With ωB97M-V//ωB97X-D3(BJ), we obtain for dissociative electron ionisation of an isolated AlCl2(OH2) molecule giving neutral AlCl(OH2), Cl⁺ and 2 outgoing electrons (remark: not checked against measurements) a thermochemical threshold energy at 0 K of 16.31 eV.
With r2SCAN+rVV10, we obtain for an In atom (in C2H6In; bonded to 2 C, and to 2 N of the surface) of reacted InMe3 (split into C2H6In (on N) and CH3 (on Si)) on amorphous Si3N4 with NH2 and NH surface densities of 4.3 and 4.3 nm⁻², respectively (coverage 0.86 per nm²) (remark: one small patch, and a learned potential made the glass; the surface is metastable, as it has a lower form; other products may be lower) a shortest bond length In-C of 2.15 Å, a longest bond length In-C of 2.16 Å, a shortest bond length In-N (to the surface) of 2.27 Å, a longest bond length In-N (to the surface) of 2.37 Å and a height above the adsorbate-free surface's top heavy atom of 0.9 Å.